| Formula | System | Theory | Remark | Result |
|---|---|---|---|---|
| C54-titanium disilicide | Ti-vacancy-assisted migration of Ti-site Ag, path: the lowest for long-range travel along one line | DFT (PBEsol) | not checked against measurements | migration barrier Em 4.32 eV |
| amorphous phase of InGaZnO4 (270 K/ps quench) | O atom (bonded to 3 In and 1 Zn; 3.86 Å from the defect) at interstitial H (charge +1; as a hydroxyl; nearest metals Zn at 2.4 Å, Zn at 2.5 Å, Ga at 2.6 Å, In at 2.8 Å and Zn at 2.8 Å) | HSE06 on r2SCAN geometries | such values missed their lab check; a learned potential made the glass; includes a lasting rearrangement of the glass | nuclear quadrupole coupling constant C_Q of ¹⁷O 2.64 MHz |
| gas-phase reaction HCl + Si(OH)(OSiH3)3 → H2O + SiCl(OSiH3)3 | second reactant: a molecular model of a lone silanol; surface modeled: silica | CCSD(T)//ωB97X-D3(BJ) | not checked against measurements | activation enthalpy ΔH‡ at 298 K for the singlet pathway from isolated reactants 89.6 kJ/mol |
| bare TiN(100) | ordered monolayer of the carboxylic acid C13H26O2 (R-COOH → RCOO* + ½ H2, R = dodecyl) | optB88-vdW on rev-vdW-DF2 geometries | this kind of calculation missed its lab check | SAM packing density with the lowest energy per adsorbate (3.2 vs 3.74 vs 4.48) 4.48 molecules/nm² |
| GaN (wurtzite), Ca content 8.33% and Zr content 8.33% of cation sites | (0001) film at 0% biaxial strain, one quasi-random Ga40Ca4Zr4N48 cell | DFT-LDA | not checked against measurements | kt² 4.1 % |
| electron-impact fragmentation of FSO3H gas into the cation HOSFO⁺ and the atomic anion O⁻ | parent molecule: fluorosulfonic acid | PBE0-D3(BJ)//ωB97X-D3(BJ) | not checked against measurements | reaction threshold energy from thermochemistry at 0 K 14.02 eV |
| CHCHCHCHC/NiSi(010) (Ni/Si-terminated, axis convention b < a < c) | - | r2SCAN+rVV10//rev-vdW-DF2 | the same calculation in rev-vdW-DF2 missed its lab check; the surface itself rearranges | formation energy ΔEf with respect to gaseous CH4 and H2 5.09 eV |
| dried amorphous SiO2 surface exposing strained Si sites (free OH density 1.4 nm⁻²) | reaction PH2(tBu) → PH(tBu)* + H* (opening one of the surface's Si-O bonds; PH2(tBu) = (tert-butyl)phosphine), 1.45 nm² cell | ωB97M-V//r2SCAN+rVV10 | r2SCAN+rVV10 missed its lab check on barriers; one patch of a glass that a learned potential made; the slab has a lower form | activation barrier from the adsorbed state 1.38 eV; saddle-point energy relative to the isolated reactants 0.18 eV |
| B + Pd system (two neutral atoms in free space) | lowest electronic state found, head-on collision, by centre-of-mass energy | scalar-relativistic Hartree-Fock | not checked against measurements | distance of closest approach at 1 eV 1.413 Å; distance of closest approach at 3 eV 1.328 Å; distance of closest approach at 10 eV 1.173 Å; distance of closest approach at 30 eV 0.996 Å; distance of closest approach at 100 eV 0.789 Å; distance of closest approach at 300 eV 0.589 Å |
| formation of the CO⁺/RuI(CO)⁻ ion pair in electron collisions with free RuI(CO)2 molecules | - | r2SCAN-D4//ωB97X-D3(BJ) | not checked against measurements | reaction threshold energy from thermochemistry at 0 K 13.65 eV |
| c-elemental silicon | Zn at a substitutional site next to the O interstitial, charge -1, spin 1/2, about Cs symmetry, nucleus: Zn with 4 Si at 2.34 to 2.48 Å, part of the defect, 2.48 Å from the atom with the most spin | HSE06 hybrid DFT | - | quadrupole coupling constant of ⁶⁷Zn 41.8 MHz; asymmetry of the EFG tensor 0.19; Voronoi spin population of the atom 0.145 electrons; atomic s spin population ρs (PAW sphere) -0.001 electrons; p contribution to the site's PAW-sphere spin magnetisation 0.065 electrons; d-orbital spin population in the atom's PAW sphere 0.013 electrons |
| the second transition state in the aqueous cleavage of the Si-Si bond of SiH2(OH)-Si(GeH3)3 (a cluster model of SiGe) by water | 3 further explicit waters, in pure water, direct path with no adduct; at this point: H transfer | B3LYP-D4/C-PCM | - | Si–Si(leaving group) distance 4.802 Å; imaginary frequency magnitude 750 cm-1 |
| Cl at the coincidence-site interface formed by Ir(111) and wurtzite-type AlN(000-1) with N termination | one solute atom per 0.77 nm², matched at 4:3 surface cells, rotated by 30°, AlN strained by 1% and 1% | RPBE | the same calculation in r2SCAN missed its lab check; an idealized interface, with no sites tried inside the AlN | Rice-Wang change in cleavage work per impurity atom (negative when embrittling), impurity left on the Ir side of the cleaved interface -4.22 eV |
| β-trisilicon tetranitride | substitutional Ge impurity at the Si site next to the O interstitial, charge 0, atom: N with 1 O at 1.51 Å, 2 Si at 1.77 to 1.83 Å and 1 Ge at 1.88 Å, 1.5 Å from the defect | HSE06 ΔSCF on r2SCAN geometries | such values missed their lab check | N 1s core-level shift relative to the same site in the perfect crystal 2.38 eV; ΔEB(N 1s) relative to the perfect-crystal N site average 2.48 eV |
| decomposition of surface-bound SiH2F to surface-bound SiHF and hydrogen adatom on Ir(211) | - | harmonic transition-state theory on r2SCAN+rVV10//rev-vdW-DF2 | the same calculation in rev-vdW-DF2 missed its lab check on barriers; a pose with a barely broken bond is lower; the saddle is mainly another motion than the bond's breaking | log10 k_fwd (s⁻¹) at 200 °C 11.6; log10 k_fwd (s⁻¹) at 300 °C 11.9; log10 k_fwd (s⁻¹) at 400 °C 12.1 |
| amorphous oxide of Ga and Zn in the atomic ratio 1:1 | O atom (bonded to 2 Ga and 1 Zn at 1.84 to 1.89 Å), defect-free, quenched sample 1 | LAK on r2SCAN geometries | such values missed their lab check; a learned potential made the glass | nuclear quadrupole coupling constant C_Q of ¹⁷O 5.41 MHz |
| bare (-111) surface of the monoclinic polymorph of ZrO2 | ordered monolayer of the alcohol C18H38O (R-OH → RO* + H*, R = octadecyl, H* on a surface anion) | r2SCAN+rVV10 on rev-vdW-DF2 geometries | this kind of calculation missed its lab check; at one density or more, protons moved, so the layer isn't quite the equation's product | optimal packing density in terms of energy per molecule, comparing 2.25 and 4.51 2.25 molecules/nm² |
| amorphous oxide of In and Zn in the atomic ratio 1:1 | O atom (bonded to 2 In and 2 Zn; 3.27 Å from the defect) (the higher in coupling of 2 such) at an O vacancy holding one H (charge +1; as H on metal; the missing O was bonded to 3 In and 1 Zn; nearest metals In at 2.0 Å, In at 2.3 Å, In at 2.5 Å, Zn at 2.6 Å and Zn at 2.6 Å) | LAK on r2SCAN geometries | such values missed their lab check; a learned potential made the glass | nuclear quadrupole coupling constant C_Q of ¹⁷O 2.48 MHz |
| Ti_ad on free-standing ML β-Sb | - | HSE06 hybrid DFT | not checked against measurements | binding energy of the free neutral atom to the sheet (positive if bound) 2.82 eV |
| adsorbed Mo monomer on clean W2N(001) in the tetragonal β-Mo2N-type phase | - | r2SCAN+rVV10 | this method missed its lab check on barriers; the adatom is metastable, as it's lower once it enters or rearranges the surface; the slab's magnetism may be an artefact; the surface is metastable, as it has a lower form | lowest hopping diffusion barrier 0.968 eV |
| F atom elimination from IrF2Cl upon gas-phase electron capture to leave the IrFCl⁻ anion | - | B2GP-PLYP-D3(BJ)//ωB97X-D3(BJ) | not checked against measurements | reaction threshold energy from thermochemistry at 0 K 0.43 eV |
| non-crystalline In–Ga–Zn oxide with [In]:[Ga]:[Zn] = 5:1:6 | Zn atom (bonded to 4 O; 3.29 Å from the defect) at interstitial H (charge +1; as a hydroxyl; nearest metals Zn at 2.5 Å, Zn at 2.6 Å, In at 2.7 Å, In at 3.0 Å and Zn at 3.3 Å) | HSE06 on r2SCAN geometries | such values missed their lab check; a learned potential made the glass; the sign means little, as η is near 1 | C_Q(⁶⁷Zn) -27.6 MHz |
| cubic dysprosium(III) oxide | Mo interstitial | r2SCAN with HSE06 band edges | a lower state may be missing; an unsure finite-size correction; such peaks were too low in GaN | PL peak position for radiative hole capture by the +2 charge state 2.05 eV |
| GaN (wurtzite), Zn content 6.25% and Mo content 2.08% of cation sites | stress-free, one quasi-random Ga44Zn3MoN48 cell | r2SCAN+rVV10 | not checked against measurements | kt² 1.5 % |